crystal  space group  system  theory  remark  result
Li2ZnGe2O6  P2  -  DFT-PBE  -  unit-cell parameter a 5.469 angstrom; unit cell dimension b 6.080 angstrom; cell parameter along the c axis 5.524 angstrom; crystallographic density Dx 3.315 g/cm³; mean nearest-neighbor separation 1.815 angstrom; β (conventional cell) 119.1 °
TaWMo2  Fm-3m  neutral Mo-on-Ta antisite, 32-atom cell, from the pure elements  DFT-PBEsol  doubtful  energy of formation 0.35 eV
InGaAlAs3  Imm2  (100) surface, 8.2 Å film  DFT-PBEsol  -  surface energy γ 0.66 J m⁻²
SnSb  I-4m2  (100) slab, 14.9 Å film  DFT-PBE  doubtful: it includes the strain energy of another functional's geometry  surface energy γ 0.27 J m⁻²
TaSi3C2Ge2  Pm  neutral silicon-on-germanium antisite (Si_Ge) (2-fold site), 32-atom cell  DFT-PBE  -  average DOS within approximately ±0.4 eV of the Fermi level 0.215 states/eV per atom
L10 CuNi  -  (101) slab, 8.0 Å film  DFT (LDA)  -  work function Φ 5.39 eV
AlGa3As4  Cm  (010) slab, 9.9 Å film  PBE0@PBE  -  EA 3.35 eV
Al3Ga2As5  Imm2  (100) slab, 8.1 Å film  DFT-PBE  doubtful: the k-points may have missed a band edge, or a crossing of bands  EA 4.03 eV
α-Si3N4  P31c  Ge substituting for N (site 2 of 4), 1 in 16  DFT-PBE  doubtful  total spin moment ms of the cell 0.500 μB; highest spin moment of any atom 0.085 μB
Zr3S2Se4  R3  antimony incorporated on the sulfur sublattice (Sb_S) (site 2 of 2), 1 in 8  PET-MAD-S 1.6+D3(BJ) (machine-learned potential)  -  energy of substitution 3.07 eV
cobalt blue (Al2CoO4)  -  zinc incorporated on the cobalt sublattice (Zn_Co), 1 in 4  LDA+U  -  total spin moment ms of the cell 2.998 μB; highest spin moment of any atom 2.650 μB
ZnSiO3  C2/m  neutral oxygen vacancy (V_O) (2-fold site), 30-atom cell, from the pure elements  MACE-MPA-0 (machine-learned potential)  -  energy of formation 6.43 eV